{"compound": "Au2 Ca1 Sn2 Sr1(11-20) slab", "space_group": "P-3m1, trigonal", "system": "9.6 Å film", "method": "hybrid DFT (HSE06)", "remark": "doubtful: it includes the strain energy of another functional's geometry", "E_surf [J/m^2]": 0.9}
{"compound": "Al2 Ba1 Ge2(100) slab", "space_group": "I4/mmm, tetragonal", "system": "8.5 Å film", "method": "vdW-DF-cx", "remark": "doubtful: it includes the strain energy of another functional's geometry", "E_surf [J/m^2]": 0.9}
{"compound": "Ag1 Ca1 Ge1 Ni1(100) slab", "space_group": "P4/nmm, tetragonal", "system": "5.9 Å film", "method": "DFT (r2SCAN)", "E_surf [J/m^2]": 0.9}
{"compound": "Al2 Co1 O8 Te1(100) slab", "space_group": "Cmmm, orthorhombic", "system": "9.2 Å film", "method": "PET-OMat-S (machine-learned potential)", "E_surf [J/m^2]": 1.4}
{"compound": "Li2 N5 Ta3(001) slab", "space_group": "C2/m, monoclinic", "system": "9.6 Å film", "method": "DFT (r2SCAN)", "remark": "doubtful: the cell's symmetry or starting geometry may have kept it from a lower structure", "E_surf [J/m^2]": 2.1}
{"compound": "Ba1 Sn2 Te3(010) slab", "space_group": "P-1, triclinic", "system": "20.9 Å film", "method": "SG4", "remark": "doubtful: it includes the strain energy of another functional's geometry", "E_surf [J/m^2]": 0.3}
{"compound": "Ag2 Se3 Sn1(010) slab", "space_group": "Imm2, orthorhombic", "system": "12.6 Å film", "method": "DFT (r2SCAN)", "E_surf [J/m^2]": 0.2}
{"compound": "Rh1 W1(101) slab", "space_group": "P4/mmm, tetragonal", "system": "4.5 Å film", "method": "DFT (r2SCAN)", "E_surf [J/m^2]": 2.6}
{"compound": "cadmium sulfide (CdS)", "space_group": "R3m, rhombohedral", "system": "(11-20) surface, 6.2 Å film", "method": "DFT (r2SCAN)", "E_surf [J/m^2]": 0.5}
{"compound": "Ge1 Mo1 Zr1(010) slab", "space_group": "Pnma, orthorhombic", "system": "7.1 Å film", "method": "WC", "remark": "doubtful: it includes the strain energy of another functional's geometry", "E_surf [J/m^2]": 2.4}
{"compound": "lithium stannate (Li2SnO3)", "space_group": "Cmc2_1, orthorhombic", "system": "(100) surface, 15.1 Å film", "method": "DFT (PBEsol)", "E_surf [J/m^2]": 0.6}
{"compound": "Be2 Hg1 Te4 Zn1(11-20) slab", "space_group": "P3m1, trigonal", "system": "10.4 Å film", "method": "hybrid DFT (HSE06)", "E_surf [J/m^2]": 0.1}
{"compound": "I1 N3 Rb2(100) slab", "space_group": "P4/mbm, tetragonal", "system": "9.3 Å film", "method": "MS1", "remark": "doubtful: it includes the strain energy of another functional's geometry", "E_surf [J/m^2]": 0.2}
{"compound": "As2 Cu1 Hf6(10-10) slab", "space_group": "P-62m, hexagonal", "system": "19.0 Å film", "method": "PET-OMat-S (machine-learned potential)", "E_surf [J/m^2]": 1.6}
{"compound": "iridium diphosphide (IrP2)", "space_group": "P2_1/c, monoclinic", "system": "(010) surface, 5.8 Å film", "method": "rev-vdW-DF2", "remark": "doubtful: it includes the strain energy of another functional's geometry", "E_surf [J/m^2]": 1.9}
{"compound": "SrAl", "space_group": "R-3m", "system": "(11-20) surface, 6.7 Å film", "method": "DFT (PBEsol)", "E_surf [J/m^2]": 0.7}
{"compound": "Mg6 Sr2 Zn3(10-10) slab", "space_group": "P-62m, hexagonal", "system": "22.1 Å film", "method": "WC", "remark": "doubtful: it includes the strain energy of another functional's geometry", "E_surf [J/m^2]": 0.9}
{"compound": "Ba2 Ni1 Zn1(11-20) slab", "space_group": "R3m, rhombohedral", "system": "8.7 Å film", "method": "DFT (r2SCAN)", "E_surf [J/m^2]": 0.5}
{"compound": "potassium hexafluoroosmate(V) (KOsF6)", "space_group": "R-3, rhombohedral", "system": "(11-20) surface, 3.8 Å film", "method": "vdW-DF-C09", "E_surf [J/m^2]": 0.3}
{"compound": "Ba4GeBr4", "space_group": "C2/m", "system": "(010) surface, 9.5 Å film", "method": "hybrid DFT (HSE06)", "E_surf [J/m^2]": 0.4}
{"compound": "vanadium dioxide (VO2)", "space_group": "Cmcm, orthorhombic", "system": "(110) surface, 9.3 Å film", "method": "DFT (PBEsol)", "E_surf [J/m^2]": 1.2}
{"compound": "C1 N2 Ti6(001) slab", "space_group": "P4_2/mnm, tetragonal", "system": "18.2 Å film", "method": "DFT (r2SCAN)", "E_surf [J/m^2]": 2.9}
{"compound": "BiAs3Se6", "space_group": "P21/m", "system": "(100) surface, 21.9 Å film", "method": "HISS", "remark": "doubtful: it includes the strain energy of another functional's geometry", "E_surf [J/m^2]": 0.2}
{"compound": "Cd2 S3 Te1 Zn2(11-20) slab", "space_group": "R3m, rhombohedral", "system": "8.1 Å film", "method": "PET-OMat-S (machine-learned potential)", "E_surf [J/m^2]": 0.1}